| Formula | Space group | Case | Theory | Remark | Surface energy [J/m2] | experiment |
|---|---|---|---|---|---|---|
| hcp Cu | P63/mmc | (0001) surface, 14.9 Å film | revPBE | doubtful: it includes the strain energy of another functional's geometry | 1.11 | Cu (Fm-3m): mean surface energy = 1.78 J/m² |
| Ag3SnP7 | P21/m | (010) facet, 11.0 Å thick layer | LDA | doubtful: it includes the strain energy of another functional's geometry | 1.13 | - |
| YInN2 | I41/amd | (001) surface, 4.7 Å film | PBE | - | 0.89 | - |
| La3Sc | Imm2 | (100) facet, 5.4 Å thick layer | r2SCAN+D3(BJ)-ATM | doubtful: it includes the strain energy of another functional's geometry | 0.95 | - |
| AuInTe2 | P3m1 | (11-20) facet, 9.1 Å thick layer | PBE+D3(BJ) | doubtful: it includes the strain energy of another functional's geometry | 0.27 | - |
| AuCuSn2 | P-3m1 | (10-10) facet, 7.3 Å thick layer | PBE | doubtful: it includes the strain energy of another functional's geometry | 0.73 | - |
| ordered InP0.5As0.5 | P3m1 | (11-20) facet, 4.3 Å thick layer | PBE | - | 0.37 | - |
| antifluorite lithium telluride | - | (111) facet, 7.4 Å thick layer | LDA | doubtful: it includes the strain energy of another functional's geometry | 0.34 | - |